Computed values

Compound; Symmetry; Case; expt.; Method; Remark; Result
LaIrP; I4₁md; -2.25% biaxial strain in the (110) plane, other dimensions held; -; SCAN; -; density of states within about 0.2 eV of the Fermi energy 0.642 states/eV per atom
SnSi₆Ge₇; C2; -0.5% biaxial strain in the (100) plane; -; GFN1-xTB (tight binding); -; "energy relative to the unstrained structure 0.452 meV per atom; half-trace of the in-plane stress tensor (compression negative) -0.610 GPa"
rhombohedral Sb; R3̄m; -; shear modulus = 19.8 GPa, Young's modulus = 77.9 GPa (as-cast), C11 = 101.3 GPa (single crystal, 295 K), C12 = 30.9 GPa (single crystal, 298 K), C13 = 27 GPa (trigonal, single crystal, 298 K), C33 = 44.9 GPa (α-As type); SevenNet-l3i5 (machine-learned potential); -; "Voigt–Reuss–Hill shear modulus 15.76 GPa; VRH-averaged elastic modulus E 41.57 GPa; second-order elastic constant C11 65.53 GPa; second-order elastic constant C12 27.80 GPa; second-order elastic constant C13 29.29 GPa; second-order elastic constant C33 45.97 GPa"
ZrSi₂O₆; C222; at 4.5 GPa; -; DFT (LDA); doubtful; hole effective mass (harmonic mean over directions) 1.642 mₑ
Si₂GeSn; P4̄m2; -; -; DFT-PBEsol; -; mean atomic volume 24 A^3/atom
GaSc2AlN4; I4/mmm; at 6 GPa; -; DFT-PBE; -; calculated minimum direct band gap 0.818 eV
FePtPdNi; Pmm2; +3.6% biaxial strain in the (001) plane, other dimensions held; -; DFT-PBE; -; magnetic moment 1.2 Bohr magnetons per atom
Pb₂SSe; R3̄m; -; -; MACE-MPA-0 (machine-learned potential); without LO-TO splitting; highest phonon wavenumber at q = 0 (without LO–TO splitting) 179 cm^-1
Pb₃S₂Se; P3̄m1; +0.75% uniaxial strain along [0001]; -; PBEsol0; -; calculated minimum direct band gap 1.277 eV
B₁₃N₂; R3̄m; at 16 GPa; -; DFT-PBEsol; -; density of states within about 0.4 eV of the Fermi energy 0.171 states/eV per atom
InGa₂ScN₄; P4̄2m; +2% uniaxial strain along [100]; -; B3LYP; -; calculated band gap Eg 3.3 eV
V₂MnNi₃Ga₂; Pn3̄m; -; -; DFT-PBE; -; E_form -0.3 eV per atom
Sn₂CGe; P6₃mc; -1% biaxial strain in the (0001) plane; -; DFT (LDA); -; mean atomic volume 20 A^3/atom
Zr₃C₂; P6₃/mmc; at 8 GPa; -; DFT-PBEsol; -; density of states within about 0.2 eV of the Fermi energy 0.211 states/eV per atom
MnFePtNi; Pmmm; -2.4% biaxial strain in the (001) plane; -; DFT-PBEsol; -; "density of states within about 0.4 eV of the Fermi energy 0.919 states/eV per atom; highest spin magnetic moment among all atomic sites 2.998 μ_B; energy relative to the unstrained structure 13.33 meV per atom; half-trace of the in-plane stress tensor (compression negative) -7.674 GPa"
TaMo₂ReS₈; P2/m; -; -; rev-vdW-DF2; -; mean atomic volume 18 A^3/atom